[r2SCAN] ZrNb2N (space group P4/nmm) (remark: doubtful: the average over energy may be far from the value at the Fermi level itself, and can even change the other way): electronic density of states near the Fermi level (within about 0.2 eV) = 0.680 states/eV per atom
[r2SCAN] AuInSn2 (space group P4mm): electronic density of states near the Fermi level (within about 0.2 eV) = 0.434 states/eV per atom, mean Fermi velocity ⟨vF⟩ = 9.498 10⁵ m/s, intraband plasma frequency ωp (isotropic average) = 8.830 eV, free-carrier plasma energy in the ab plane = 9.201 eV, intraband plasma energy for polarisation parallel to the c axis = 8.037 eV, (ρλ)_avg over directions = 8.476 10⁻¹⁶ Ω m²
[r2SCAN] HfTe (space group P63mc) (remark: doubtful: the k-mesh, or the interpolation on it, may be too coarse): electronic density of states near the Fermi level (within about 0.2 eV) = 0.540 states/eV per atom, mean Fermi velocity ⟨vF⟩ = 1.737 10⁵ m/s
[LDA] CsF2 (space group I4/mmm): electronic density of states near the Fermi level (within about 0.2 eV) = 0.582 states/eV per atom, mean Fermi velocity ⟨vF⟩ = 4.011 10⁵ m/s
[r2SCAN+SOC] NaMgLa2 (space group Pmm2): electronic density of states near the Fermi level (within about 0.2 eV) = 0.911 states/eV per atom, mean Fermi velocity ⟨vF⟩ = 3.674 10⁵ m/s
[optB86b-vdW] WAgPtNi (space group I-4m2): electronic density of states near the Fermi level (within about 0.2 eV) = 0.853 states/eV per atom, mean Fermi velocity ⟨vF⟩ = 2.624 10⁵ m/s
[PBEsol] Ti2CuZn (space group I4/mmm): electronic density of states near the Fermi level (within about 0.2 eV) = 1.190 states/eV per atom, mean Fermi velocity ⟨vF⟩ = 3.457 10⁵ m/s, elastic constant C11 = 167.1 GPa, elastic constant C12 = 90.06 GPa, elastic constant C13 = 119.5 GPa, elastic constant C33 = 186.3 GPa
[r2SCAN+rVV10] AgCu2Sn2 (space group P-6m2): electronic density of states near the Fermi level (within about 0.2 eV) = 0.346 states/eV per atom